Calculations on a Zr_Hf-Hᵢ pair in monoclinic hafnium oxide (space group P2₁/c, No. 14) (net spin 0 μB at charge +1 and 1 μB at charge 0) with HISS (remark: one charge is never the lowest (negative U); such values missed their lab check) yield a relaxation energy (charge +1, from the geometry of charge 0) of 1.03 eV, a Huang Rhys factor (charge +1, from the geometry of charge 0) of 20, an effective phonon energy (charge +1, along the +1/0 configuration coordinate) of 45 meV, a relaxation energy (charge 0, from the geometry of charge +1) of 0.88 eV, a Huang Rhys factor (charge 0, from the geometry of charge +1) of 18 and an effective phonon energy (charge 0, along the +1/0 configuration coordinate) of 42 meV.
With r2SCAN meta-GGA, we obtain for B_C in 4H-silicon carbide (space group P6₃mc, No. 186) (on the quasi-cubic site of C, net spin 1 μB at charge 0 and 0 μB at charge -1) (remark: such values missed their lab check) a relaxation energy (charge 0, from the geometry of charge -1) of 0.19 eV, a Huang Rhys factor (charge 0, from the geometry of charge -1) of 2.7, an effective phonon energy (charge 0, along the 0/-1 configuration coordinate) of 53 meV, a relaxation energy (charge -1, from the geometry of charge 0) of 0.32 eV, a Huang Rhys factor (charge -1, from the geometry of charge 0) of 4.3 and an effective phonon energy (charge -1, along the 0/-1 configuration coordinate) of 65 meV.
With DD-r²SCAN, we obtain for Zn_Si in beta-silicon nitride (net spin 1 μB at charge -1 and 0 μB at charge -2) (remark: such values missed their lab check) a relaxation energy (charge -1, from the geometry of charge -2) of 0.85 eV, a Huang Rhys factor (charge -1, from the geometry of charge -2) of 12, an effective phonon energy (charge -1, along the -1/-2 configuration coordinate) of 61 meV, a relaxation energy (charge -2, from the geometry of charge -1) of 0.97 eV, a Huang Rhys factor (charge -2, from the geometry of charge -1) of 12 and an effective phonon energy (charge -2, along the -1/-2 configuration coordinate) of 71 meV.
With r2SCAN meta-GGA, we obtain for Au on Si's site in diamond cubic Si (space group Fd-3m) (net spin 1 μB at charge 0 and 0 μB at charge -1) (remark: the spin is unsure; such values missed their lab check) a relaxation energy (charge 0, from the geometry of charge -1) of 0.07 eV, a Huang Rhys factor (charge 0, from the geometry of charge -1) of 3.8, an effective phonon energy (charge 0, along the 0/-1 configuration coordinate) of 19 meV, a relaxation energy (charge -1, from the geometry of charge 0) of 0.10 eV, a Huang Rhys factor (charge -1, from the geometry of charge 0) of 4.9 and an effective phonon energy (charge -1, along the 0/-1 configuration coordinate) of 20 meV.
With DD-r²SCAN, we obtain for Kᵢ in alpha-quartz silica (net spin 0 μB at charge +1 and 1 μB at charge 0) (remark: one charge is never the lowest (negative U); such values missed their lab check) a relaxation energy (charge +1, from the geometry of charge 0) of 3.60 eV.
Calculations on Sc on Ga's site next to a vacancy of N in wurtzite GaN (space group P63mc) (net spin 0 μB at charge +1 and 1 μB at charge 0) with r2SCAN meta-GGA (remark: such values missed their lab check) yield a relaxation energy (charge +1, from the geometry of charge 0) of 0.61 eV, a Huang Rhys factor (charge +1, from the geometry of charge 0) of 19, an effective phonon energy (charge +1, along the +1/0 configuration coordinate) of 27 meV, a relaxation energy (charge 0, from the geometry of charge +1) of 0.59 eV, a Huang Rhys factor (charge 0, from the geometry of charge +1) of 18 and an effective phonon energy (charge 0, along the +1/0 configuration coordinate) of 28 meV.
Calculations on Irᵢ in α-alumina (net spin 0 μB at charge -1 and 1 μB at charge -2) with HISS (remark: the same atoms are lower as another defect; such values missed their lab check) yield a relaxation energy (charge -1, from the geometry of charge -2) of 2.90 eV.
With DD-r²SCAN, we obtain for P_O in IGZO (space group P2/m, No. 10) (with its cations ordered, on the O site with 2 Ga + 2 Zn neighbours at a mean 2.03 Å, net spin 0 μB at charge +1 and 1 μB at charge 0, in a metastable form at charge +1) (remark: one charge is never the lowest (negative U); such values missed their lab check) a relaxation energy (charge +1, from the geometry of charge 0) of 1.50 eV.
With r2SCAN meta-GGA, we obtain for Ag_Ga in beta-gallium oxide (on the Ga site with 6 O neighbours at a mean 2.00 Å, net spin 2 μB at charge 0 and 1 μB at charge -1) (remark: such values missed their lab check) a relaxation energy (charge 0, from the geometry of charge -1) of 0.88 eV, a Huang Rhys factor (charge 0, from the geometry of charge -1) of 19, an effective phonon energy (charge 0, along the 0/-1 configuration coordinate) of 38 meV, a relaxation energy (charge -1, from the geometry of charge 0) of 0.92 eV, a Huang Rhys factor (charge -1, from the geometry of charge 0) of 22 and an effective phonon energy (charge -1, along the 0/-1 configuration coordinate) of 35 meV.
With HSE06 hybrid DFT, we obtain for W on Hf's site in HfZrO4 (space group Pc) (net spin 1 μB at charge -5 and 0 μB at charge -6) (remark: one charge is never the lowest (negative U); the same atoms are lower as another defect; a lower electronic state was found; an unsure charge correction; such values missed their lab check) a relaxation energy (charge -5, from the geometry of charge -6) of 1.03 eV, a Huang Rhys factor (charge -5, from the geometry of charge -6) of 44, an effective phonon energy (charge -5, along the -5/-6 configuration coordinate) of 18 meV, a relaxation energy (charge -6, from the geometry of charge -5) of 1.14 eV, a Huang Rhys factor (charge -6, from the geometry of charge -5) of 34 and an effective phonon energy (charge -6, along the -5/-6 configuration coordinate) of 28 meV.